Computed values

RbMgCrF6 (space group P312), (11-20) surface, 7.8 Å film by r2SCAN+rVV10 → net moment 0.33 μB/atom
Ba3In7Mg2 (space group R-3m) by HSE06 → calculated band gap 0.00 eV
ordered GaP0.75As0.25 (space group I-42m) by HSE06 → calculated widest gap near the Fermi level 2.057 eV, calculated gap between filled and empty levels 2.057 eV; vs measured: GaP0.75As0.25 (alloy, F-43m): band gap = 2.12 eV (300 K, indirect, single-crystal epitaxial film, optical measurement)
Rb2KNb3O9 (space group P3m1) by GGA-PBEsol → shear modulus (Hill average) 36.39 GPa, Young's modulus (Hill average) 98.59 GPa, elastic constant C11 218.3 GPa, elastic constant C12 78.84 GPa, elastic constant C13 51.25 GPa, elastic constant C33 218.8 GPa
Mo2Se2Te4W (space group P-6m2), Bi dopant on a Te site (site 2 of 2), substituted fraction x = 1/16 by r²SCAN (remark: doubtful: the moment doesn't fit the electron count, so bands are partly filled on this k-mesh) → calculated gap between filled and empty levels 0.000 eV
Au2Ga2Sb (space group P6_3/mmc) by vdW-DF3-opt2 → density of states within about 0.4 eV of the Fermi level 0.364 states/eV per atom
ScPtNiGa (space group P-6m2), (11-20) surface, 4.1 Å film by HSE06 → calculated band gap 0.00 eV
ordered W0.25Mo0.75Se2 (space group P-6m2), Cl dopant on a Se site (site 2 of 4), doped with 12.5% chlorine by LDA → calculated widest gap near the Fermi level 0.245 eV, calculated gap between filled and empty levels 0.000 eV
In2Te8Zn5 (space group I-4m2) by GGA-PBEsol → mean electron mass 0.11 m_e
ordered In0.5Al0.5P (space group Cm), neutral interstitial F, 36-atom host supercell by r²SCAN → largest shift of a host atom 0.371 Å
K3Nb2O9Zr (space group P-3m1), neutral interstitial N, supercell size: 30 atoms, reference: pure elements by r2SCAN+D3(BJ)+SOC → defect formation energy 1.37 eV
CNNb2Zr2 (space group P4mm), neutral Zr vacancy (next to 1 N), 24-atom host supercell by r²SCAN → density of states within about 0.4 eV of the Fermi level 0.716 states/eV per atom